monoclinic Au₄Ni₄PdAgSr₂ in C2, #5 by WC (remark: doubtful: it includes the strain energy of another functional's geometry) => energy of mixing from Sr2AgPdAu8 and Sr2AgPdNi8 in the P-6m2 structure 9.406 meV/atom